Computed values

Q: What does optB88-vdW give for CaCuP (P63/mmc)?
A: The V/N is 19 Å^3/atom.

Task: estimate the N12 result for BiSO3F (P21/m).
Answer: formation energy per atom -1.6 eV per atom

Task: estimate the r²SCAN result for molybdenum triboride (MoB3) (R-3m, #166) (+0.8% biaxial strain in the (0001) plane).
Answer: density of states within about 0.2 eV of the Fermi energy 0.114 states/eV per atom, strain energy 2.234 meV per atom and average in-plane stress (σxx + σyy)/2 (tensile > 0) 4.828 GPa

Q: What does HSE06+D3(BJ) give for GaIn3TeSeS2 (Cm, #8)?
A: The harmonic average of the effective mass of holes over crystal directions is 0.273 mₑ, the GH is 18.04 GPa, the polycrystalline Young's modulus (Hill) is 45.62 GPa, the maximum phonon frequency at Γ (simulation cell) is 321.5 cm-1, the alloy formation enthalpy from the Cm parent compounds Ga4TeSeS2 and In4TeSeS2 is -0.482 meV per atom and the Voigt-Reuss-Hill Poisson ratio ν_VRH is 0.264.